First-principles data

| Crystal | System | Method | Remark | Result |
|---|---|---|---|---|
| Si occupying one Zr site in a stack of orthorhombic-phase Hf0.5Zr0.5O2 between (111)-oriented TiN electrodes | 2.1 Å from the electrode's outer plane at interface 1, at a site bonded to 6 O, 6.3×10¹³ per cm² | r²SCAN | one site in one model; the defect moves or rebonds away from this site; includes another atom's leaving its site | ΔN_Bader of the electrode due to the defect (positive for electrons gained) -0.16; distance from the Si atom to its nearest bonded neighbour, O 1.76 Å; QTAIM atomic charge of Si -0.46 e |
| F_i in an m-HfO2(010) stack with TiN(001) electrodes on both sides | at interface 1, 2.0 Å away from the last atomic plane of the electrode, 9.4×10¹³ cm⁻² | LAK | one site in one model; the defect moves or rebonds away from this site; includes another atom's leaving its site | ΔN_Bader of the electrode due to the defect (positive for electrons gained) -0.49; QTAIM atomic charge of F -0.82 e |
| interstitial oxygen in a monoclinic ZrO2(010) stack between TiN(001) electrodes, enriched by 5.5 O per nm² | at interface 2, 1.8 Å away from the last atomic plane of the electrode, 9.2×10¹³ cm⁻² | HSE06 | one site in one model; the defect moves or rebonds away from this site | ΔN_Bader of the electrode due to the defect (positive for electrons gained) -0.92; QTAIM atomic charge of O -1.14 e |
| oxygen vacancy in a metal-insulator-metal structure with amorphous Al2O3 and Mo(110) electrodes | interface 1, a-Al2O3 side, 3.7 Å from the electrode's surface plane, site bonded to 3 Al, 8.9×10¹³ /cm² | HSE06 | one site in one model | ΔN_Bader of the electrode due to the defect (positive for electrons gained) 0.83; shortest distance between Al atoms across the vacancy 3.37 Å |